Relaxed structures from a DFT study of Cu(acac)2 adsorbed on Al-terminated θ-CuAl2(001) precovered with 1.6 acac per nm²

They can include metastable forms and reference structures, such as a clean host or a free molecule. Learned potentials proposed many of the starting structures, and made any amorphous part.

A slab (Al80C25Cu31H35O10), relaxed in rev-vdW-DF2 with the first 60 atoms held:
181
Lattice="13.5152 0 0 0 13.5152 0 0 0 27.5" pbc="T T F"
Al 2.275 0.068 6
Al 5.474 0.428 6
Al 13.447 2.275 6
Al 3.131 2.635 6
Al 7.681 2.771 6
Al 10.88 3.131 6
Al 5.338 4.978 6
Al 8.537 5.338 6
Al 13.087 5.474 6
Al 2.771 5.834 6
Al 10.744 7.681 6
Al 0.428 8.041 6
Al 4.978 8.177 6
Al 8.177 8.537 6
Al 2.635 10.384 6
Al 5.834 10.744 6
Al 10.384 10.88 6
Al 0.068 11.24 6
Al 8.041 13.087 6
Al 11.24 13.447 6
Cu 0 0 7.218
Cu 9.461 1.352 7.218
Cu 5.406 2.703 7.218
Cu 1.352 4.055 7.218
Cu 10.812 5.406 7.218
Cu 6.758 6.758 7.218
Cu 2.703 8.109 7.218
Cu 12.164 9.461 7.218
Cu 8.109 10.812 7.218
Cu 4.055 12.164 7.218
Al 3.987 0.924 8.435
Al 7.186 1.284 8.435
Al 11.736 1.419 8.435
Al 1.419 1.779 8.435
Al 9.393 3.627 8.435
Al 12.591 3.987 8.435
Al 3.627 4.122 8.435
Al 6.826 4.482 8.435
Al 1.284 6.33 8.435
Al 4.482 6.69 8.435
Al 9.033 6.826 8.435
Al 12.232 7.186 8.435
Al 6.69 9.033 8.435
Al 9.889 9.393 8.435
Al 0.924 9.529 8.435
Al 4.122 9.889 8.435
Al 12.096 11.736 8.435
Al 1.779 12.096 8.435
Al 6.33 12.232 8.435
Al 9.529 12.591 8.435
Cu 0 0 9.653
Cu 9.461 1.352 9.653
Cu 5.406 2.703 9.653
Cu 1.352 4.055 9.653
Cu 10.812 5.406 9.653
Cu 6.758 6.758 9.653
Cu 2.703 8.109 9.653
Cu 12.164 9.461 9.653
Cu 8.109 10.812 9.653
Cu 4.055 12.164 9.653
Al 2.318 0.16 10.713
Al 0.399 7.992 10.746
Al 8.239 8.561 10.726
Al 13.44 2.272 10.844
Al 7.671 2.768 10.811
Al 10.875 3.128 10.838
Al 8.526 5.321 10.771
Al 10.75 7.702 10.785
Al 2.57 10.399 10.814
Al 8.06 13.116 10.777
Al 11.254 13.476 10.799
Al 5.492 0.434 10.864
Al 3.184 2.727 10.942
Al 5.355 5.018 10.853
Al 13.094 5.452 10.895
Al 2.73 5.829 10.898
Al 4.967 8.097 10.906
Al 5.882 10.673 10.888
Al 10.437 10.925 10.864
Al 0.043 11.26 10.892
Cu 6.878 6.864 12.028
Cu 9.414 1.446 12.13
Cu 10.816 5.397 12.122
Cu 2.696 8.076 12.15
Cu 12.167 9.505 12.072
Cu 8.244 10.861 12.127
Cu 0.021 13.503 12.1
Cu 5.484 2.697 12.154
Cu 1.307 4.043 12.225
Cu 4.143 12.093 12.209
Cu 3.835 4.497 12.768
Al 1.615 1.63 13.014
Al 9.113 3.793 13.008
Al 9.18 6.961 13.01
Al 4.282 9.742 12.998
Al 1.845 12.138 13.03
Al 6.562 12.465 12.967
Al 11.727 1.401 13.109
Al 12.26 7.234 13.054
Al 0.852 9.383 13.12
Al 9.692 12.704 13.051
Al 12.492 3.941 13.196
Al 4.13 0.889 13.34
Al 6.593 4.726 13.29
Al 1.224 6.416 13.269
Al 7.419 8.933 13.314
Al 7.242 1.498 13.443
Al 10.094 9.569 13.406
Al 12.171 11.771 13.377
Al 4.305 6.966 13.977
O 1.175 10.856 14.247
O 4.902 8.704 14.453
O 5.863 5.968 14.61
Al 1.633 3.991 14.764
O 3.475 3.849 14.86
O 4.807 0.845 15.033
O 13.089 4.219 15
O 1.718 5.853 14.981
C 6.274 8.932 15.013
O 10.647 10.114 15.043
C 13.368 11.266 14.974
H 5.911 11.07 15.19
O 7.485 1.697 15.258
H 0.677 13.26 15.386
H 10.392 4.044 15.501
C 2.953 6.506 15.533
H 2.082 8.514 15.541
H 11.005 5.691 15.632
C 6.619 6.475 15.661
C 12.918 10.079 15.749
C 6.753 7.805 15.847
C 11.641 9.613 15.798
C 6.246 10.222 15.809
H 3.676 12.056 15.812
H 7.761 4.675 15.922
C 0.243 12.394 15.919
C 5.071 0.133 16.073
C 12.414 4.168 16.147
C 3.889 4.294 16.09
C 11.035 4.705 16.125
O 1.49 2.898 16.246
C 2.492 7.769 16.242
H 10.634 7.765 16.186
H 7.258 10.468 16.17
C 7.425 0.964 16.323
H 5.496 2.929 16.444
H 12.855 12.747 16.443
C 7.267 5.451 16.535
C 3.623 5.569 16.454
H 0.121 9.642 16.455
H 9.495 0.526 16.558
C 3.964 12.785 16.593
C 6.319 0.192 16.714
H 7.38 8.103 16.694
C 11.211 8.524 16.74
H 5.565 10.139 16.678
H 0.967 12.043 16.679
H 3.342 8.241 16.759
H 3.076 13.413 16.77
C 4.578 3.283 16.939
H 1.708 7.527 16.983
H 3.93 2.405 17.078
H 10.603 4.767 17.132
C 8.676 0.967 17.154
C 0.658 2.844 17.236
H 6.53 4.939 17.17
H 8.022 5.922 17.179
H 12.066 8.046 17.238
C 12.948 3.527 17.255
H 8.97 2.006 17.372
H 3.969 5.938 17.424
H 10.534 8.939 17.506
H 4.233 12.247 17.51
H 6.433 13.113 17.621
H 4.831 3.7 17.925
H 1.163 0.926 18.019
H 8.568 0.408 18.092
H 12.34 3.479 18.157
C 1.069 1.965 18.377
H 2.061 2.27 18.748
H 0.347 1.991 19.201
